Simulation summary

crystal & system & method & remark & top-interface n-type SBH change from its stoichiometric value [eV] \\
\hline
MFM capacitor at V = 0 (film: Pca21 Hf$_{0.5}$Zr$_{0.5}$O$_{2}$ (001), both electrodes: Mo (110)) & 8 cation layers thick, ordered alloy, bcc Mo strained to match the film, abrupt interfaces, single domain, polarization relative to cubic fluorite, 1/2 extra N per outermost cation at the top interface, P pointing away from that interface & RPBE on r2SCAN+rVV10 geometries & not checked against measurements & -0.12 \\